## amorphous InGaZnO4 of low density (5.24 g/cm³), O atom (neighbours Ga at 1.87 Å (which has 5 O), Zn at 1.96 Å (4 O), In at 2.10 Å (5 O)), defect-free, quenched sample 4, 1 eV broadening, energy scale calibrated to ZnO's measured peak
r²SCAN with a full core hole results
remark: not checked against measurements; a learned potential made the glass
O K-edge XANES peak height (absolute cross section, peak 1 of 3): 1.12 Mb
O K-edge XAS intensity at the top of peak 2 of 3 (as a cross section): 0.76 Mb
oxygen K-edge X-ray absorption cross section at peak 3 of 3: 0.45 Mb

## rutile TiO₂ with 1 Al_Ti and 1 H_i per 8-f.u. cell, most energetically favorable configuration examined, (101) film epitaxially constrained to the IrO₂ lattice, symmetry P1, ideal rutile parent-cell axes
DFT (PBEsol) results
remark: the same calculation in r2SCAN+rVV10 missed its lab check; for one orientation of the dopants; the cell is polar, so this may be a frozen ferroelectric's response; r2SCAN+rVV10 missed a lab check of how strain shifts anatase's soft mode; undoped rutile TiO2 comes out much too soft
soft-mode frequency along the a axis: 40 cm^-1
b-axis soft-mode frequency: 40 cm^-1
soft TO mode frequency for E ∥ c: 96 cm^-1
soft-mode dielectric strength normalised to the sum over all polar phonons (E ∥ a): 0.43
relative contribution of the soft mode to the lattice dielectric constant along b: 0.34
soft-mode fraction of the ionic dielectric tensor component ε_ion,cc: 0.56

## isolated neutral H–Sr diatomic system, most stable electronic state found
scalar-relativistic r²SCAN results
ΔE from the lowest to the next-lowest electronic configuration found at R = 0.3 Å: 0.22 eV
ΔE from the lowest to the next-lowest electronic configuration found at R = 0.35 Å: 0.35 eV
ΔE from the lowest to the next-lowest electronic configuration found at R = 0.4 Å: 0.58 eV
ΔE from the lowest to the next-lowest electronic configuration found at R = 0.45 Å: 0.85 eV

## monoclinic P21/c Hf₀.₅Zr₀.₅O₂ with 12.5% cation-site Nd doping and 3.12% of O sites vacant for charge compensation, zero stress, one Hf₁₄Zr₁₄Nd₄O₆₂ special quasirandom structure (SQS)
r²SCAN+rVV10 results
remark: not checked against measurements
mean optical dielectric constant: 4.64

## CH₃CH₂CHCH₂(a) → CH₃CHCHCH₂(a) + H(a) on the Ir(111) facet
harmonic transition-state theory on RPBE//rev-vdW-DF2 results
log10 of the rate constant of the forward reaction in s⁻¹ at 200 °C: 6.5
log10 of the rate constant of the forward reaction in s⁻¹ at 300 °C: 7.6
log10 of the rate constant of the forward reaction in s⁻¹ at 400 °C: 8.4
log10 of the reverse rate constant in s⁻¹ at 300 °C, per site at unit coverages: 5.3
log10 of the reaction probability per incident gas molecule at 300 °C: -7.5

## amorphous InGaZnO_x (In/Ga/Zn molar ratio 4/1/1), O atom (bonded to 4 In; to 3 In without the defect; 2.47 Å from the defect) at an O vacancy holding two H (charge 0; as two H on metals; the missing O was bonded to 4 In; nearest metals In at 2.2 Å, In at 2.2 Å, In at 2.2 Å, In at 2.3 Å and In at 3.7 Å)
DFT (r2SCAN) results
remark: such values missed their lab check; a learned potential made the glass; includes a lasting rearrangement of the glass
nuclear quadrupole coupling constant C_Q of ¹⁷O: 2.67 MHz
asymmetry parameter η of the electric field gradient tensor: 0.56

## 2L ZrSe₂ with antiparallel AbC-AcB stacking order, 8 GPa out-of-plane compression, bottom-to-top site notation, anions capitalized
HSE06 on r²SCAN+rVV10 geometries results
remark: not checked against measurements
calculated Eg: 1.18 eV

## cubic boron monoarsenide (F4̄3m), P interstitial (Pᵢ)
r²SCAN with HSE06 band edges results
remark: a lower state may be missing; not converged with the cell's size; a charge may not be stable
ε(0/−) − Ev: 0.86 eV
Ec − ε(0/−): 0.96 eV

## Si(100)-(2×1), with one Br on each dimer atom, one impact of a neutral 25 eV Ar atom, incident along the normal, aimed at a point 0.1 Å from the highest atom, which is Br, on a line that passes 0.10 Å from Br 2.1 Å above the top and 0.70 Å from Si at the top, slab at 0 K, depths below the host's highest atom, negative above it
r²SCAN molecular dynamics results
remark: one trajectory, not a mean
projectile nearest-neighbour distance after 1.2 fs: 3.88 Å
projectile nearest-neighbour distance after 7.1 fs: 3.23 Å
projectile nearest-neighbour distance after 13 fs: 2.58 Å
projectile nearest-neighbour distance after 19.2 fs: 1.95 Å
projectile nearest-neighbour distance after 26.8 fs: 1.56 Å
projectile nearest-neighbour distance after 33.9 fs: 1.99 Å

## decomposition step of surface-bound cyclic C(C)CHCHCHCH to cyclic C(C)CCHCHCH plus adsorbed H on Ru(0001)
r²SCAN+rVV10//rev-vdW-DF2 results
remark: not checked against measurements
ΔE_rxn (species adsorbed separately): 0.22 eV

## iron cluster (n = 3) on a graphene support, lowest-lying isomer found, unreacted with the support
DFT (PBEsol) results
remark: the same calculation in r2SCAN+rVV10 missed its lab check
per-atom dissociation energy of the supported cluster into isolated adatoms: 1.25 eV
reaction energy for cluster(N) → cluster(N−1) + isolated adatom, all adsorbed: 2.53 eV
formation energy per metal atom (reference: bulk metal): 2.96 eV
per-atom atomisation energy of the adsorbed cluster into gas-phase atoms, leaving the clean slab: 2.69 eV

## gas-phase dissociative ionization e⁻ + ZnMe(OSiMe3) → Zn(OSiMe3)⁺ (rearranged) + CH3 + 2 e⁻
PBE0-D3(BJ)//ωB97X-D3(BJ) results
remark: not checked against measurements
thermodynamic threshold (T = 0 K): 9.27 eV

## hydroxylated α-cristobalite SiO₂(101) (single silanols, 4.9 OH/nm²), C atom (bonded to 3 H and O; one of 3 alike) of intact adsorbed Al(OMe)3, coverage 0.61 × 10¹⁴ cm⁻²
r²SCAN on r²SCAN+rVV10 geometries results
ground-state Bader charge of C: 0.49 e
Bader charge on core-ionised C, counting the hole's positive charge: -0.54 e
adsorbate Bader electron gain in the core-hole state (overstates charge transfer): 0.06
max–min spread in initial-state C 1s chemical shifts among like atoms: 0.20 eV

## beta-trisilicon tetranitride, substitutional As on the N site (As_N), charge +1, spin 1/2, on the N site with 3 Si at a mean 1.73 Å, about C3h symmetry, nucleus: N with 3 Si at 1.77 Å, 2.79 Å from the atom with the most spin, mean of 2 alike
PBEsol on HSE06 geometries results
remark: this charge is never the stable one
¹⁴N Fermi contact hyperfine constant: 16.5 MHz
dipolar hyperfine coupling T of ¹⁴N (A∥ = A_iso + 2T): 6.17 MHz
e²Qq/h (¹⁴N): -1.62 MHz
Voronoi spin population of the atom: 0.125 electrons

## freestanding (111)-oriented HfO₂ thin film 5 cation layers thick, cut from the ferroelectric orthorhombic Pca2_1 phase, polarization along c, HCl adsorbed on both sides, 1 per side per 45 Å² surface cell
LDA on r²SCAN+rVV10 geometries results
remark: not checked against measurements
energy of the parent bulk crystal relative to the bulk monoclinic (P21/c) phase: 48.6 meV per cation

## wet chemical oxidation of the Ge-Si bond in SiGe (cluster model GeH(OH)₂-SiH₃) by aqueous H₂O₂, reactants plus 3 explicit H2O, etchant conc. 1 M, multistep oxidative route
ωB97M-V/SMD//B3LYP-D4 results
remark: this method missed its lab check; no saddle was found, so a constrained structure stands in for it
electronic energy of transition state 3, where the silicon–oxygen bond forms, relative to infinitely separated reactants: -18.9 kJ/mol

## one Zr atom on free-standing graphene with a divacancy whose 4 rim atoms each carry one H
HSE06+rVV10 on r²SCAN+rVV10 geometries results
remark: not checked against measurements; leaving the opening costs more
energy barrier for passing through the monolayer from the landing site: 1.36 eV

## gas-phase dissociative ionization e⁻ + GaMe(Me-amd) → Ga(Me-amd) + CH3⁺ + 2 e⁻, Me-amd: N,N'-dimethylacetamidinato
B2GP-PLYP-D3(BJ)//ωB97X-D3(BJ) results
remark: not checked against measurements
thermodynamic threshold (T = 0 K): 11.04 eV

## the aqueous conversion of [HfCl3(OH)(H2O)2] (octahedral, singlet) to [HfCl3(OH)(H2O)3] (pentagonal bipyramidal, singlet), balanced by liquid water
r²SCAN-D4/SMD//B3LYP-D4 with no outer waters results
remark: not checked against measurements
change in standard Gibbs free energy at 25 °C: 12.9 kJ/mol

## SiF₄ on the Co/Si-terminated (100) surface of CoSi
detailed balance with unit sticking on optB88-vdW//rev-vdW-DF2 results
remark: the same calculation in rev-vdW-DF2 missed its lab check on binding energies
log10 of the rate constant for desorption in s⁻¹ at 200 °C: 12.0
log10 of the rate constant for desorption in s⁻¹ at 300 °C: 12.4
log10 of the rate constant for desorption in s⁻¹ at 400 °C: 12.6

## the aqueous cleavage of the Ge-N bond of Ge(OH)3-NH2 (a cluster model of the oxidised surface of a nitride of Ge) by acid hydrolysis with H3O⁺, 3 further explicit waters, etchant at 1 mol/L, associative path
r²SCAN-D4/SMD//B3LYP-D4 results
remark: this method missed its lab check; in ωB97M-V/SMD it lies below a neighboring minimum, so is no barrier from that side
ΔG of TS2 vs. separated reactants (H transfer, 25 °C): -28.0 kJ/mol

## amorphous In-Zn mixed oxide with a molar In-to-Zn ratio of 1:1, Zn atom (bonded to 4 O; 3.01 Å from the defect) at interstitial H (charge +1; as a hydroxyl; nearest metals Zn at 2.5 Å, In at 2.6 Å, In at 2.6 Å, Zn at 2.6 Å and Zn at 2.9 Å)
DFT (r2SCAN) results
remark: such values missed their lab check; a learned potential made the glass; includes a lasting rearrangement of the glass
QCC C_Q for Zn-67: 31.9 MHz
asymmetry parameter η of the electric field gradient tensor: 0.30

## monoclinic ordered Hf₀.₅Zr₀.₅O₂ (Pc), substitutional Ge on the Hf site (Ge_Hf), polar orthorhombic phase, Hf and Zr in alternate (001) planes, charge -1, spin 1/2, about C1 symmetry, nucleus: O with 2 Zr at 2.12 to 2.19 Å, 1 Hf at 2.20 Å and 1 Ge at 2.31 Å, 2.31 Å from the atom with the most spin
hybrid DFT (HSE06) results
remark: this charge is never the stable one
isotropic ¹⁷O hyperfine constant A_iso: -76.7 MHz
axial component of the ¹⁷O hyperfine tensor, (A∥ − A_iso)/2: -12.9 MHz
eQV_zz/h at the ¹⁷O nucleus: 1.06 MHz
ηQ: 0.46
Voronoi spin population of the atom: 0.090 electrons
s-orbital spin population in the atom's PAW sphere: 0.009 electrons

## clean Mo(110) surface, C atom (bonded to H, 2 C and Co, and to 2 Mo of the surface) of intact adsorbed CoCp2, coverage 0.89 × 10¹⁴ cm⁻²
r²SCAN ΔSCF on r²SCAN+rVV10 geometries results
remark: not checked against measurements; partly dissociated, with a bond stretched by over 18%
ΔBE(C 1s) vs. C bonded to 4 H in gas-phase CH₄, after adding the work function Φ of the adsorbate-free surface: -1.36 eV
initial-state C 1s CLS vs C bonded to 4 H in CH₄(g), after adding Φ of the adsorbate-free surface: 3.04 eV
final-state (FS) term of the C 1s CLS (ref. C bound to 4 H in CH₄ gas, adsorbate-free surface WF added): -4.40 eV

## amorphous InGaZnO_x (In/Ga/Zn molar ratio 1/3/6), In atom (bonded to 5 O; to 6 O without the defect; 2.63 Å from the defect) at an O vacancy holding one H (charge +1; as H on metal; the missing O was bonded to 1 In, 2 Ga and 1 Zn; nearest metals Ga at 1.8 Å, Zn at 1.9 Å, In at 2.6 Å, Ga at 2.9 Å and Ga at 3.3 Å)
DFT (r2SCAN) results
remark: not checked against measurements; a learned potential made the glass; includes a lasting rearrangement of the glass; without the cell's charged background, about 0.2 eV higher per unit of positive charge; with the core hole its sign may differ
initial-state In 1s binding energy relative to the average for indium in the defect-free film: 0.39 eV
initial-state indium 1s core-electron binding energy minus that of the same atom without the defect: 0.18 eV

## cubic boron monophosphide (F4̄3m), Mn substituting for B at the (111) coherent twin boundary, ortho-twin, in the -1 charge state
DFT (r2SCAN) results
remark: the charge may not stay on the guest
magnetic moment of Mn at the site nearest the fault plane: 3.71 μ_B
magnetic moment of Mn far from the fault: 0.67 μ_B

## α-Al2O3 (R-3c), interstitial Ir, net spin 0 μB at charge +3 and 1 μB at charge +2, in a metastable form at charge +3
DFT (r2SCAN) results
remark: the same atoms are lower as another defect; the carrier changes its orbital on the way; such barriers missed their lab check, and real ones can be far lower
Marcus electron-capture barrier, q = +3: 0.51 eV
hole capture barrier Eb (classical, CCD, initial charge state q = +2): 0.35 eV
Marcus barrier for hole capture in charge state +2: 0.28 eV

## bare TiN(100), surface Ti atom (bonded to 5 N, and to 2 C of the adsorbate; 0.1 Å below the adsorbate-free surface's top heavy atom) beside intact adsorbed benzaldehyde, coverage 0.86 per nm²
r²SCAN on r²SCAN+rVV10 geometries results
ground-state Bader charge of Ti: 1.84 e
Bader charge on core-ionised Ti, counting the hole's positive charge: 1.47 e

## B1 magnesium monoxide, substitutional Sn on the Mg site (Sn_Mg), electrically neutral
HSE06 (partly with r²SCAN force constants) + T-matrix and Boltzmann transport results
remark: the same calculation in r2SCAN missed its lab check
defect density required to reduce the lattice thermal conductivity by 10% at 300 K: 1.6e+19 cm⁻³
defect density required to reduce the lattice thermal conductivity by 50% at 300 K: 2.4e+20 cm⁻³

## Al(N(CH₃)₂)F₂ adspecies on (110)-oriented, aluminum-terminated gamma TiAl
r²SCAN+rVV10//rev-vdW-DF2 results
remark: the same calculation in rev-vdW-DF2 missed its lab check on binding energies; the slab's lower magnetic state isn't used
free energy of adsorption with harmonic vibrational contributions at 200 °C and 10 Pa: -1.39 eV
free energy of adsorption with harmonic vibrational contributions at 300 °C and 10 Pa: -1.10 eV
free energy of adsorption with harmonic vibrational contributions at 400 °C and 10 Pa: -0.82 eV

## reaction SiBr2Cl* → SiBr2* + Cl* on Si-terminated ZrSi2(021) (axes c < a < b)
RPBE//rev-vdW-DF2 results
remark: not checked against measurements
ΔE_rxn (species adsorbed separately): -0.68 eV

## orthorhombic titanium disilicide (Fddd), freestanding [100]-oriented nanowire, 0.58 nm in diameter,, a < b < c setting, 9 atoms per wire unit cell, composition Ti₃Si₆
DFT (r2SCAN) results
remark: partly reconstructed from the ideal cut; magnetic here, unlike the bulk, perhaps spuriously; a lower magnetic state may have been missed
electronic DOS per atom at the Fermi energy (smearing applied, Fermi energy in the bandgap): 0.0043 states/(eV atom)